Computed values

r2SCAN+rVV10 gives Ge4SeS3 (Pm) an average Bader volume per Ge atom of 19.0 Å3, an average Bader volume per Se atom of 29.9 Å3 and an average Bader volume per S atom of 26.5 Å3. DFT (r2SCAN) predicts that La3Y5S8 (R-3m) has a C11 of 150 GPa, a C12 of 48.3 GPa, a C13 of 79.2 GPa, a C33 of 123 GPa, a C44 of 73.8 GPa and a C14 of -33.0 GPa. DFT (r2SCAN) predicts that Sc2NbRu5B2 (P4/mbm) has a real relative permittivity (n² − k²) at 633 nm of 16 and an ε″(633 nm) of 20. r2SCAN+rVV10 gives Ba2AgAs3 (Fmmm) an average Bader volume per Ba atom of 27.5 Å3, an average Bader volume per Ag atom of 24.7 Å3 and an average Bader volume per As atom of 29.7 Å3. DFT (r2SCAN) gives LaGeSi (Immm) a plasma energy ħω_p of 4.74 eV, a vF,rms of 6.51 ×10⁵ m/s, a ρλ of 15.4 ×10⁻¹⁶ Ω m², a plasma frequency along the direction where it is lowest of 3.21 eV, a max. plasma freq. of 6.03 eV and a ρ × λ (best axis) of 10.5 ×10⁻¹⁶ Ω m². r2SCAN shifted to the HSE06 gap predicts that Ba(BrO3)2 (barium bromate) (C2/c) has a refractive index (589 nm, 16° from c) of 1.73, a refractive index along the b axis at 589 nm of 1.74 and an index of refraction at 589 nm along a principal axis tilted 56° from a of 1.86. DFT (r2SCAN) predicts that LaZnBiO (P4/nmm) has an effective hole mass parallel to the ab plane of 0.21 m_e and a mh* (∥ c) of 1.6 m_e. DFT (r2SCAN) gives La5Co2Ge (I4/mcm) a nearest-neighbour La–Co distance of 2.95 Å and a nearest-neighbour La–Ge distance of 3.33 Å.